Simulation summary

r2SCAN+rVV10 predicts that the orthorhombic Cu2SnTe3(101)/emplectite BiCuS2(001) interface (remark: this method failed a lab check: work of separation) has a W_sep of 0.643 J m⁻².

r2SCAN+rVV10 gives monolayer HfSe2 on IrTe2 an unrelaxed W_sep of 0.281 J m⁻², a monolayer–substrate separation of 3.40 angstrom, a work function Φ of the contact of 5.12 eV and a vacuum level change (sheet-covered minus bare surface) of -0.0494 eV.

r2SCAN with HSE06 band edges predicts that a ZrGe2/InAs(001) Schottky contact (remark: this method failed a lab check: a barrier's change between two contacts on one III–V crystal; this method failed a lab check: a barrier's change between two nitrides or other such compounds on Si or Ge) has an Ec − EF at the interface of -0.237 eV and an EF − Ev at the interface of 0.486 eV.

r2SCAN+rVV10 gives the cubic MgAu(110)/rhombohedral InF3(10-14) interface, fit 4 (remark: this method failed a lab check: work of separation) a W_sep of 2.15 J m⁻².

r2SCAN+rVV10 predicts that the loellingite FeAs2(001)/orthorhombic LaYO3(110) interface has a W_sep of 1.54 J m⁻², a minimum interfacial distance of 1.84 angstrom and an interface dipole (ID) of 2.76 eV.

r2SCAN+rVV10 with HSE06 band edges gives hexagonal Pd2Si(10-10)/cubic SrS(100) (remark: this method failed a lab check: a barrier's change between two metals on one substrate) an Ec − EF at the interface of 1.09 eV and an EF − Ev at the interface of 2.33 eV.

r2SCAN+rVV10 with HSE06 band edges gives scheelite-type SrZnF4(101) on cubic Ge(111), fit 3 a valence band offset Ev(SrZnF4) − Ev(Ge) of -4.65 eV and a conduction band offset Ec(SrZnF4) − Ec(Ge) of 2.34 eV.

r2SCAN+rVV10 with HSE06 band edges predicts that orthorhombic Sb2S3(100) on hexagonal GaN(11-20) has a valence band offset Ev(Sb2S3) − Ev(GaN) of 1.11 eV and a conduction band offset Ec(Sb2S3) − Ec(GaN) of -0.307 eV.

r2SCAN+rVV10 with HSE06 band edges gives hexagonal Hf(10-10)/orthorhombic Rb2ZnCl4(011) (remark: this method failed a lab check: a barrier's change between two metals on one substrate) an Ec − EF at the interface of 1.44 eV and an EF − Ev at the interface of 4.52 eV.

r2SCAN+rVV10 predicts that R-3m NaN3(01-12) on P42/mnm SnO2(101) has a W_sep of 0.734 J m⁻², a minimum interfacial distance of 2.24 angstrom and an interface dipole (ID) of -2.11 eV.

r2SCAN+rVV10 predicts that the triclinic In4Sn3O12(001)/cubic Na2S(111) interface has a W_sep of 1.11 J m⁻², a minimum interfacial distance of 2.21 angstrom and an interface dipole (ID) of 1.20 eV.

an optimally tuned hybrid (PBE-based, with a spin-orbit correction) predicts that T2-phase NaNbO3 has a calculated difference between the minimum direct gap and the fundamental gap with the optimally tuned hybrid functional of 0.37 eV.

r2SCAN+rVV10 predicts that the orthorhombic Zr3AlN(001)/tetragonal Cu2ZnSiTe4(001) interface has a minimum interfacial distance of 2.66 angstrom and an interface dipole (ID) of -0.914 eV.

r2SCAN+rVV10 predicts that Pm-3m PrHg(110) on F-43m BAs(110) has a minimum interfacial distance of 2.56 angstrom and an interface dipole (ID) of -1.76 eV.

r2SCAN+rVV10 with HSE06 band edges gives F-43m BAs(110) on Pmn21 Te2SO7(010) a valence band offset Ev(BAs) − Ev(Te2SO7) of 3.15 eV and a conduction band offset Ec(BAs) − Ec(Te2SO7) of 0.0747 eV.

r2SCAN gives Sc on amorphous HfO2 (remark: a learned potential made the glass) a work function of the separated electrode of 3.22 eV and a rigid work of separation of 4.46 J m⁻².